First-principles data

With r2SCAN meta-GGA, we obtain for CaCuF₆Na in No. 163 an EFG Vzz (F) of 12.2 ×10²¹ V/m² and a F quadrupolar asymmetry parameter ηQ of 0.26.

With r2SCAN meta-GGA, we obtain for AlMg₆Zn in No. 187 a N(EF) of 0.35 per eV per atom.

With r2SCAN meta-GGA, we obtain for Ba6Rh2Au in C2/m a formation energy of -0.3 eV per atom.

Calculations on Mg2Rh5P3 in Cmc21 with r2SCAN meta-GGA yield a mean atoms-in-molecules (AIM) charge on Mg of 1.65 e, a mean atoms-in-molecules (AIM) charge on Rh of -0.44 e and a mean atoms-in-molecules (AIM) charge on P of -0.37 e.

Calculations on Co₂MnZn in No. 123 with r2SCAN meta-GGA yield a worst-axis ρ0λ of 46.5 ×10⁻¹⁶ Ω m².

With r2SCAN meta-GGA, we obtain for O₃Rb₃SeV in No. 11 a computed electronic band gap of 3.1 eV.

Calculations on In₂LaMg in No. 225 with r2SCAN meta-GGA yield a Bader volume averaged over La sites of 24.6 Å³, a Bader volume averaged over Mg sites of 9.2 Å³ and a Bader volume averaged over In sites of 36.8 Å³.

With r2SCAN+rVV10, we obtain for Br₅Ca₂Fr₃I₂ in No. 139 a nearest-neighbour bond length d(Ca–Br) of 2.84 angstrom, a nearest-neighbour bond length d(Ca–I) of 3.10 angstrom and a nearest-neighbour bond length d(Fr–Br) of 3.87 angstrom.

Calculations on indium in No. 166 with r2SCAN meta-GGA yield a worst-axis ρ0λ of 9.52 ×10⁻¹⁶ Ω m².

Calculations on Br₆Cs₅In in No. 12 with r2SCAN+rVV10 yield a computed electronic band gap of 4.0 eV.

With r2SCAN meta-GGA, we obtain for aluminate sodalite Al₆Ca₄O₁₆W in No. 217 a mean atoms-in-molecules (AIM) charge on Ca of 1.65 e, a mean atoms-in-molecules (AIM) charge on Al of 2.57 e, a mean atoms-in-molecules (AIM) charge on W of 2.91 e and a mean atoms-in-molecules (AIM) charge on O of -1.56 e.

Calculations on ScPt5Ge in P4/mmm with r2SCAN meta-GGA yield a density of states at the Fermi energy including spin-orbit interaction of 0.33 per eV per atom.

Calculations on BaO₂₀Ti₁₁ in No. 2 with r2SCAN+U yield a single-crystal elastic constant C11 of 225 GPa, a single-crystal elastic constant C12 of 92.7 GPa, a single-crystal elastic constant C13 of 123 GPa, a single-crystal elastic constant C22 of 285 GPa, a single-crystal elastic constant C23 of 108 GPa and a single-crystal elastic constant C33 of 261 GPa.

With r2SCAN meta-GGA, we obtain for Cu₂FeRh₂ in No. 166 a modulus of the copper nuclear quadrupole coupling e²Qq/h of 10.5 MHz and a highest pure quadrupole resonance frequency of copper of 5.24 MHz.

Calculations on AlIn₂Mg₆ in No. 189 with r2SCAN meta-GGA yield a number of electrons in occupied 5s states per In atom of 1.6, an occupied In 5s band centre relative to EF of -5.70 eV, a number of electrons in occupied 5p states per In atom of 3.4, an occupied In 5p band centre relative to EF of -2.61 eV, a number of electrons in occupied 3p states per Al atom of 3.5 and an occupied Al 3p band centre relative to EF of -2.59 eV.

With r2SCAN meta-GGA, we obtain for GePd₅Ti in No. 123 a real part of the dielectric constant at a wavelength of 633 nm of 4.4 and an Im(ε) at 633 nm of 43.

Calculations on Pd₂RhRu in No. 160 with r2SCAN meta-GGA yield a bulk modulus of 233 GPa.

With r2SCAN+rVV10, we obtain for AlBr₃NSe in No. 14 a number of electrons in occupied 4p states per Br atom of 5.4 and a Br 4p-band center vs. VBM (occupied states) of -1.37 eV.

Calculations on Cs₃PaS₆Sr₂ in No. 12 with HSE06 hybrid DFT yield a computed electronic band gap of 3.5 eV.

With r2SCAN+U+rVV10, we obtain for Cl₈Fe₃Li in No. 12 a nearest-neighbour bond length d(Fe–Cl) of 2.39 angstrom and a nearest-neighbour bond length d(Li–Cl) of 2.51 angstrom.

With r2SCAN meta-GGA, we obtain for AlCaY₂ in No. 71 a N(EF) of 0.57 per eV per atom.

Calculations on Br₆GaLiPb₂ in No. 146 with HSE06 hybrid DFT yield a computed electronic band gap of 3.1 eV.

With r2SCAN meta-GGA, we obtain for Ba₃Rh₃Sn in No. 63 an EFG Vzz (Sn) of 14.3 ×10²¹ V/m² and a Sn quadrupolar asymmetry parameter ηQ of 0.33.

Calculations on Ge₂Rh₂Th in No. 139 with r2SCAN meta-GGA yield an average interband ε₂ between 800 and 2500 nm of 29.